[DFT-r2SCAN] Sr-doped m-Hf0.5Zr0.5O2 (P21/c), 3.12 cat% Sr, with 1.56% compensating O vacancies, epitaxial constraint: polar phase (111), biaxial strain +3%, orientation of lowest energy for this phase, 1 SQS, Zr16Hf15SrO63 (remark: not checked against measurements): min(apc, bpc, cpc) = 5.006 Å, intermediate pseudo-cubic cell parameter = 5.183 Å, longest pseudocubic lattice constant = 5.358 Å